Simulation summary

compound  symmetry  system  theory  remark  result
splitting of surface-bound MoI4 into adsorbed MoI3 and one iodine adatom on the silicon-terminated (110) face of Mo3Si precovered with 7.4 chlorine atoms per square nanometer  -  A = 1.35 nm²  r²SCAN+rVV10//rev-vdW-DF2  the same calculation in rev-vdW-DF2 missed its lab check on clean surfaces' barriers; the layer rearranges into a higher form than its reference, and a lower one may exist; it binds differently on the clean surface  change in apparent activation energy relative to the clean surface, both measured from the gas phase 2.69 eV
nickel germanide (NiGe)  #62  MnP-type, b < a < c, uniaxial tension along [010], all other stress components relaxed  RPBE  the same calculation in r2SCAN missed its lab check  tensile σ_ideal (first true-stress peak) 12.3 GPa
Bi atom occupying an Ru site in amorphous Ru72B28  -  averaged over the different sites  PBEsol on r²SCAN geometries  not checked against measurements; a learned potential made the glass; other atoms move most in some hops; some hops end in hardly any well; only 1 site gave a value; sites were chosen for an easy hop of the host's atom  hopping barrier to a neighbouring vacant Ru site 0.15 eV
Si3H8* + I* → SiH3SiH2SiH2* + HI* on the Si-terminated (10-11) surface of hexagonal MoSi2  -  -  r²SCAN+rVV10//rev-vdW-DF2  not checked against measurements; the surface itself rearranges; a bond is so stretched that an adsorbate may be little more than its pieces  ΔE of reaction with adsorbates at infinite separation 0.44 eV
gallium zinc oxide (amorphous, 5 Ga per 1 Zn)  -  O atom (bonded to 3 Ga; 2.40 Å from the defect) at an O vacancy holding one H (charge -1; as H on metal; the missing O was bonded to 3 Ga; nearest metals Ga at 1.6 Å, Ga at 1.7 Å, Ga at 2.1 Å, Ga at 3.2 Å and Ga at 3.6 Å)  LAK on r²SCAN geometries  such values missed their lab check; a learned potential made the glass; metals trap two of the electrons  C_Q(¹⁷O) 5.66 MHz
N_O point defect close to the interface of amorphous Al2O3 on amorphous InGaZnO4  -  a-Al2O3 side, 5.2 Å from interface 2, site with 3 Al nearest neighbors  HSE06 hybrid DFT  one site in one model; a nearby site is lower; a lower state of another sort isn't counted; includes a wider rearrangement of the stack; not converged with the cell's size; an unsure charge correction; this method missed its lab check  disproportionation energy U_eff for 2 D^q → D^(q+1) + D^(q−1), q = +4 1.66 eV; disproportionation energy U_eff for 2 D^q → D^(q+1) + D^(q−1), q = +3 -1.22 eV
H-covered Si(111) (one H on each first-layer Si) after incorporating 1.7 HF units per nm² of surface  -  recoil ejection of Si from the surface, kick along the outward normal to the Si atom and not to its ligands, which has 1 Si-Si, 2 Si-F and 1 Si-H bonds to the surface or its ligands and lies 0.65 Å below the highest atom, 1.15 nm² cell at 0 K, one trajectory after a recoil of 5.19 eV, the departing fragment being the kicked atoms with any ligands that hung on them, less any that have broken away  r²SCAN molecular dynamics  may be off, as the trajectory didn't conserve energy well  kinetic energy of the departing fragment along the surface normal at t = 21.96 fs 1.45 eV; kinetic energy of the departing fragment along the surface normal at t = 49.67 fs 1.01 eV; kinetic energy of the departing fragment along the surface normal at t = 81.43 fs 0.74 eV; kinetic energy of the departing fragment along the surface normal at t = 118 fs 0.52 eV
gaseous SbH2(NMe2)  -  name: (dimethylamido)dihydridoantimony  binary-encounter-Bethe (BEB) theory on G0W0 levels//ωB97X-D3(BJ)  not checked against measurements  total electron-impact ionization cross section at 10 eV 0.324 Å²; total electron-impact ionization cross section at 12 eV 1.11 Å²; total electron-impact ionization cross section at 15 eV 2.86 Å²; total electron-impact ionization cross section at 20 eV 6.16 Å²; total electron-impact ionization cross section at 30 eV 10.6 Å²; total electron-impact ionization cross section at 50 eV 13.8 Å²